First-principles data

Compound  Case  Theory  Ground-state QTAIM charge of C [e]  Final-state Bader charge of C, including the core-hole charge [e]  Bader electrons gained by the adsorbate upon core-hole creation (overestimates the charge transfer)
(-111)-oriented monoclinic ZrO2 after surface hydroxylation (4.5 × 10¹⁴ OH/cm² in bridging sites)  C atom (bonded to H and 2 N; C-N 1.33 to 1.35 Å) of intact adsorbed 1,2,4-triazole, adsorption density 0.75 nm⁻²  r2SCAN on r2SCAN+rVV10 geometries  1.07  -0.20  0.13